First-principles data

Calculations on tetragonal Ag1 Ba1 Mg2 Si1 (100) (I4mm) (film thickness 6.8 Å) with DFT (PBEsol) yield a DOS within ~0.2 eV of EF of 0.652 states/eV per atom. Calculations on tetragonal Cu4 Mn1 S5 (100) (I-4) (film thickness 4.0 Å) with HSE06 hybrid DFT yield a DOS within ~0.2 eV of EF of 0.251 states/eV per atom, a spin polarization P close to the Fermi level of -24.01 % and a maximum local spin moment of 2.802 Bohr magnetons. With DFT (PBEsol), we obtain for rhombohedral Au1 Bi2 Te1 (R-3m) (remark: doubtful: it relaxed to a cell whose proportions differ from the given one's by over 8%) a DOS within ~0.2 eV of EF of 0.520 states/eV per atom, a ⟨vF⟩ of 10.93 10⁵ m/s, an arithmetic mean of the Voigt and Reuss shear moduli of 14.60 GPa, a VRH Young's modulus of 40.78 GPa, an elastic constant C11 of 82.74 GPa and an elastic constant C12 of 44.72 GPa. With HSE06 hybrid DFT, we obtain for monoclinic Ga2 Ni8 Sb1 (001) (C2/m) (film thickness 16.4 Å) a DOS within ~0.2 eV of EF of 0.462 states/eV per atom. Calculations on tetragonal N5 Nb2 Ti2 Zr1 (110) (I4mm) (film thickness 4.4 Å) with HSE06 hybrid DFT yield a DOS within ~0.2 eV of EF of 0.297 states/eV per atom. Calculations on rhombohedral Hf1 N4 Ti2 Zr1 (11-20) (R-3m) (film thickness 7.8 Å) with HSE06 hybrid DFT yield a DOS within ~0.2 eV of EF of 0.302 states/eV per atom. Calculations on a (110) film of MgHfZrAg (about 9 Å thick, with Au for the outermost Ag) with r2SCAN meta-GGA yield a DOS within ~0.2 eV of EF of 0.811 states/eV per atom. Calculations on orthorhombic Cu5 Pd1 (100) (Cmmm) (film thickness 7.3 Å) with optB88-vdW (remark: doubtful) yield a DOS within ~0.2 eV of EF of 0.344 states/eV per atom. Calculations on tetragonal Sc4 Zn1 (I4/mmm) with DFT (PBEsol) yield a DOS within ~0.2 eV of EF of 1.471 states/eV per atom, an arithmetic mean of the Voigt and Reuss shear moduli of 33.32 GPa, a VRH Young's modulus of 84.55 GPa, an elastic constant C11 of 98.80 GPa, an elastic constant C12 of 35.89 GPa and an elastic constant C13 of 48.75 GPa. With MS1, we obtain for orthorhombic Ni3 Y2 (110) (Cmce) (film thickness 8.8 Å) a DOS within ~0.2 eV of EF of 0.793 states/eV per atom. Calculations on tetragonal Ag1 Cu1 La1 Y1 (110) (P4mm) (film thickness 10.0 Å) with r2SCAN meta-GGA yield a DOS within ~0.2 eV of EF of 0.873 states/eV per atom. With TASK, we obtain for a (110)-oriented film of Ir1 W1 (around 8 angstroms thick, outermost iridium swapped out for aluminum) a DOS within ~0.2 eV of EF of 0.604 states/eV per atom. With HSE06 hybrid DFT, we obtain for hexagonal Cr1 Mo2 N4 V1 (11-20) (P-6m2) (film thickness 5.5 Å) a DOS within ~0.2 eV of EF of 0.350 states/eV per atom. Calculations on RuAl8 (I4/mmm) with DFT-LDA yield a DOS within ~0.2 eV of EF of 0.430 states/eV per atom. Calculations on the (11-20) face of tistarite (titanium(III) oxide) (film thickness 5.0 Å) with DFT (PBEsol) yield a DOS within ~0.2 eV of EF of 0.536 states/eV per atom. Calculations on a (100)-oriented film of Pd4 Si4 Sr1 (approximately 8 Å thick, indexed in the unit cell of the ordered structure) with r2SCAN meta-GGA yield a DOS within ~0.2 eV of EF of 0.255 states/eV per atom. Calculations on cubic Ni2 Sc1 Zr1 (110) (Fm-3m) (film thickness 4.5 Å) with optB86b-vdW yield a DOS within ~0.2 eV of EF of 0.926 states/eV per atom. With DFT-LDA, we obtain for the (100) surface of Ru2Co3 (C2/m) (7.2 Å film) a DOS within ~0.2 eV of EF of 1.969 states/eV per atom, a spin polarization P close to the Fermi level of -8.31 % and a maximum local spin moment of 1.346 Bohr magnetons. Calculations on orthorhombic Ag4 Au3 (010) (Immm) (film thickness 10.2 Å) with HSE12s yield a DOS within ~0.2 eV of EF of 0.235 states/eV per atom. Calculations on the (100) surface of La3Al2Sn2 (Immm) (4.4 Å film) with DFT (PBEsol) yield a DOS within ~0.2 eV of EF of 1.236 states/eV per atom. Calculations on half-Heusler MgPdSb (110) (film thickness 6.6 Å) with DFT-LDA yield a DOS within ~0.2 eV of EF of 0.625 states/eV per atom. With r2SCAN meta-GGA, we obtain for the (11-20) surface of Sr2FeAuO6 (R-3) (11.2 Å film) (remark: not the ground state) a DOS within ~0.2 eV of EF of 0.252 states/eV per atom, a spin polarization P close to the Fermi level of 34.67 % and a maximum local spin moment of 3.127 Bohr magnetons. With HSE06 hybrid DFT, we obtain for a (110)-oriented film of Ga1 Pd1 Rh1 Zn1 (with a thickness of about 8 Å) (remark: doubtful) a DOS within ~0.2 eV of EF of 0.297 states/eV per atom. With HSE06 hybrid DFT, we obtain for orthorhombic Rh2 Ti1 (Cmmm) a DOS within ~0.2 eV of EF of 0.467 states/eV per atom.